DFT results

gaseous Nb(SiMe3)F4⁻, doublet, anion of: tetrafluoro(trimethylsilyl)niobium; ωB97X-D3(BJ); charge on the Nb atom from Hirshfeld population analysis (HPA) 0.65 e; Hirshfeld q(SiMe3) -0.26 e; Hirshfeld q_min(F) -0.39 e; max. Hirshfeld charge on one F atom -0.31 e; Hirshfeld Nα − Nβ for the Nb atom 0.81; Hirshfeld spin density on the TMS ligand 0.05
gaseous NbPhCl4⁻, doublet, anion of: tetrachloro(phenyl)niobium; ωB97X-D3(BJ); charge on the Nb atom from Hirshfeld population analysis (HPA) 0.60 e; Hirshfeld population charge on the phenyl ligand -0.36 e; Hirshfeld q_min(Cl) -0.35 e; max. Hirshfeld charge on one Cl atom -0.27 e; Hirshfeld Nα − Nβ for the Nb atom 0.80; Hirshfeld spin population on the phenyl ligand 0.06